| Compound | Symmetry | Case | Theory | Remark | Result |
|---|---|---|---|---|---|
| Mo₂WO₆ | P4₂/mnm | (001) surface, film 12.1 angstroms in thickness | r²SCAN | - | density of states within about 0.2 eV of the Fermi level 0.363 states/eV per atom |
| Al₂CoRu₂ | I4/mmm | (001) surface, film 21.1 angstroms in thickness | HISS | - | density of states within about 0.2 eV of the Fermi level 0.239 states/eV per atom; spin polarisation near the Fermi level 12.94 %; largest spin moment on one atom 2.441 μB |
| Cu₂RhBa | - | thin film exposing the (112̄0) face, ca. 8 Å thick, in the ordered crystal's own setting, outermost Cu sites occupied by Pd | LDA | - | density of states within about 0.2 eV of the Fermi level 0.864 states/eV per atom |
| L21 SnNiRh₂ | - | - | r²SCAN | - | density of states within about 0.2 eV of the Fermi level 1.188 states/eV per atom; mean Fermi velocity 1.828 10⁵ m/s; spin polarisation near the Fermi level -84.12 %; largest spin moment on one atom 0.859 μB |
| Pd₂Nb | I4/mmm | - | r2SCAN+rVV10 | - | density of states within about 0.2 eV of the Fermi level 0.615 states/eV per atom; mean Fermi velocity 3.676 10⁵ m/s |
| FeNi6 | R-3 | (10-11) surface, 12.3 Å film | r2SCAN+rVV10 | - | density of states within about 0.2 eV of the Fermi level 0.986 states/eV per atom; spin polarisation near the Fermi level -69.43 %; largest spin moment on one atom 3.157 μB |
| Cr3N2 | R-3c | (0001) surface, 9.4 Å film | HSE06 | - | density of states within about 0.2 eV of the Fermi level 0.529 states/eV per atom |
| MgSr₄Ba₅ | P4/mmm | (101) surface, film 12.9 angstroms in thickness | HSE06 | doubtful | density of states within about 0.2 eV of the Fermi level 1.291 states/eV per atom |
| HfSbS₄ | C2/m | - | mTASK | - | density of states within about 0.2 eV of the Fermi level 0.284 states/eV per atom |
| Pd₃Se | I4̄ | (100) surface, film 12.6 angstroms in thickness | HSE06 | doubtful: the cells may differ in a second way, such as a distortion that only some of them made, so their differences needn't come from the stated change | density of states within about 0.2 eV of the Fermi level 0.451 states/eV per atom |
| Rh₄Ir | - | thin film exposing the (110) face, film thickness ~8 Å, {210}-oriented with respect to the parent cubic axes, Pt in place of the outermost Rh | GGA-PBEsol | - | density of states within about 0.2 eV of the Fermi level 1.361 states/eV per atom |
| TaPd | P4/nmm | (110) surface, 9.3 Å film | r²SCAN | - | density of states within about 0.2 eV of the Fermi level 0.770 states/eV per atom |
| Pd₄PtTa₂ | C2/m | (001) surface, film 12.6 angstroms in thickness | TM | - | density of states within about 0.2 eV of the Fermi level 0.513 states/eV per atom |
| Y₂Mg₃ | P4/mmm | (110) surface, film 10.5 angstroms in thickness | HSEsol | - | density of states within about 0.2 eV of the Fermi level 0.814 states/eV per atom |
| ZnAg₂Ca₃ | P4/mmm | (101) surface, film 10.3 angstroms in thickness | LDA | - | density of states within about 0.2 eV of the Fermi level 0.671 states/eV per atom |
| Ni₅Fe | Pmmm | (110) surface, film 6.0 angstroms in thickness | GGA-PBEsol | - | density of states within about 0.2 eV of the Fermi level 1.423 states/eV per atom; spin polarisation near the Fermi level -72.00 %; largest spin moment on one atom 2.851 μB |
| Mo₂TaSi₆ | C2/m | (100) surface, film 5.9 angstroms in thickness | vdW-DF3-opt1 | - | density of states within about 0.2 eV of the Fermi level 0.412 states/eV per atom |
| WSc | P4/nmm | (001) surface, film 22.5 angstroms in thickness | GGA-PBEsol | - | density of states within about 0.2 eV of the Fermi level 0.802 states/eV per atom |
| ordered W₀.₅Mo₀.₅ | Amm2 | (010) surface, film 4.4 angstroms in thickness | r²SCAN | doubtful | density of states within about 0.2 eV of the Fermi level 0.855 states/eV per atom |
| Zr₂Te | C2/m | (100) surface, film 7.6 angstroms in thickness | r²SCAN | - | density of states within about 0.2 eV of the Fermi level 1.065 states/eV per atom |
| PdNi5 | P-3m1 | (10-10) surface, 8.8 Å film | GGA-PBEsol | - | density of states within about 0.2 eV of the Fermi level 1.640 states/eV per atom; spin polarisation near the Fermi level -75.94 %; largest spin moment on one atom 0.824 μB |
| U3Si | I4/mcm | - | r²SCAN | - | density of states within about 0.2 eV of the Fermi level 1.847 states/eV per atom |
| GdPdBi | - | (110) film, about 12 Å thick | GGA-PBEsol | - | density of states within about 0.2 eV of the Fermi level 0.498 states/eV per atom; spin polarisation near the Fermi level -65.25 %; largest spin moment on one atom 6.938 μB |
| Au3Ag2In2 | C2/m | (100) surface, 5.9 Å film | GGA-PBEsol | - | density of states within about 0.2 eV of the Fermi level 0.492 states/eV per atom |
| In₂Zr₄N | I4₁/amd | (110) surface, film 7.8 angstroms in thickness | HSE06 | - | density of states within about 0.2 eV of the Fermi level 0.576 states/eV per atom |
| Ru₃Ta | R3̄m | (0001) surface, film 21.9 angstroms in thickness | HSE06 | - | density of states within about 0.2 eV of the Fermi level 0.788 states/eV per atom |
| Hf2Al | I4/mcm | (100) surface, 13.5 Å film | r²SCAN | - | density of states within about 0.2 eV of the Fermi level 0.828 states/eV per atom |
| AlY | Pm3̄m | (110) surface, film 5.0 angstroms in thickness | vdW-DF3-opt1 | - | density of states within about 0.2 eV of the Fermi level 0.797 states/eV per atom |
| GaPtBa₂ | R3m | (112̄0) surface, film 4.5 angstroms in thickness | GGA-PBEsol | - | density of states within about 0.2 eV of the Fermi level 0.697 states/eV per atom |
| In₃HfSc₂ | P4/mmm | (110) surface, film 4.5 angstroms in thickness | r²SCAN | - | density of states within about 0.2 eV of the Fermi level 1.165 states/eV per atom |
| MoVSe2Te2 | Pm | sheet, 2 layers | HSE06 | - | density of states within about 0.2 eV of the Fermi level 0.118 states/eV per atom; spin polarisation near the Fermi level -64.45 %; largest spin moment on one atom 1.557 μB |
| Hf2CSe | P63/mmc | (11-20) surface, 6.8 Å film | r²SCAN | - | density of states within about 0.2 eV of the Fermi level 0.572 states/eV per atom |